Simulation summary

We ran r²SCAN on GaAl3N3Sb (space group Amm2) and found that its ρ is 4.641 g/cm³, its mean nearest-neighbor separation is 2.030 Å, its a is 3.227 Å, its unit-cell edge length b is 7.119 Å, its unit-cell parameter c is 9.795 Å and its mean distance between the antimony site and the 4 closest atoms is 2.485 Å.

We ran r²SCAN on Ca<sub>6</sub>Bi<sub>3</sub>IBr<sub>2</sub> (space group C2/m) and found that its ρ is 4.689 g/cm³, its mean nearest-neighbor separation is 3.164 Å, its a is 8.045 Å, its unit-cell edge length b is 13.92 Å, its unit-cell parameter c is 7.778 Å and its ∠(a, c) of the conventional cell is 110.2 deg.

When H<sub>5</sub>NF<sub>2</sub> (space group Imm2) is calculated with HSE06+D3, the ρ is 1.395 g/cm³, the mean nearest-neighbor separation is 1.058 Å, the a is 4.395 Å, the unit-cell edge length b is 5.472 Å, the unit-cell parameter c is 5.647 Å and the average distance from the F site to the atoms in its nearest-neighbour shell is 1.168 Å. In experiments on H5NF2 (solid, Pmna), the density is 1.5 g/cm³ (298 K).

We ran r²SCAN on MoCu (space group P6<sub>3</sub>/mmc) and found that its ρ is 8.795 g/cm³, its mean nearest-neighbor separation is 2.478 Å, its a is 3.759 Å, its unit-cell parameter c is 4.922 Å and its mean distance between the molybdenum site and the 6 closest atoms is 2.495 Å.

We ran r²SCAN on Ti<sub>2</sub>AgCuAl<sub>2</sub> (space group P-6m2) and found that its ρ is 5.714 g/cm³, its mean nearest-neighbor separation is 2.592 Å, its a is 4.349 Å, its unit-cell parameter c is 5.698 Å and its mean distance between the silver site and the 11 closest atoms is 2.790 Å.

When Ga<sub>4</sub>N<sub>3</sub>P (space group Cm) is calculated with r²SCAN, the ρ is 5.439 g/cm³, the mean nearest-neighbor separation is 2.013 Å, the a is 12.43 Å, the unit-cell edge length b is 3.356 Å, the unit-cell parameter c is 5.810 Å and the ∠(a, c) of the conventional cell is 117.6 deg.

We ran r²SCAN on La<sub>2</sub>PdIrMg<sub>4</sub> (space group Amm2) and found that its ρ is 5.997 g/cm³, its mean nearest-neighbor separation is 2.831 Å, its a is 8.410 Å, its unit-cell edge length b is 4.247 Å, its unit-cell parameter c is 10.45 Å and its mean distance between the magnesium site and the 12 closest atoms is 3.208 Å.

We ran r²SCAN on ScTiCo<sub>4</sub>Al<sub>2</sub> (space group P4/mmm) and found that its ρ is 6.314 g/cm³, its mean nearest-neighbor separation is 2.520 Å, its a is 4.139 Å, its unit-cell parameter c is 5.873 Å and its mean distance between the cobalt site and the 14 closest atoms is 2.706 Å.

We ran r²SCAN on Ti<sub>4</sub>LiCu (space group Cmmm) and found that its ρ is 4.620 g/cm³, its mean nearest-neighbor separation is 2.748 Å, its a is 4.137 Å, its unit-cell edge length b is 10.98 Å, its unit-cell parameter c is 4.145 Å and its average distance from the Ti site to the atoms in its nearest-neighbour shell is 2.853 Å.

We ran r²SCAN+rVV10 on PbAs2Te4 (space group R-3m) and found that its ρ is 6.926 g/cm³, its mean nearest-neighbor separation is 2.940 Å, its a is 4.183 Å, its unit-cell parameter c is 41.18 Å and its mean distance between the lead site and the 6 closest atoms is 3.187 Å.

When ZrTaSi (space group I4/mmm) is calculated with r²SCAN, the ρ is 9.159 g/cm³, the mean nearest-neighbor separation is 2.751 Å, the a is 3.844 Å, the unit-cell parameter c is 14.73 Å and the smallest separation between any tantalum atom and another atom is 2.718 Å.

We ran r²SCAN on Ag2HgSnSeS3 (space group Cm) and found that its ρ is 5.782 g/cm³, its mean nearest-neighbor separation is 2.490 Å, its a is 8.292 Å, its unit-cell edge length b is 8.166 Å, its unit-cell parameter c is 7.295 Å and its ∠(a, c) of the conventional cell is 124.3 deg.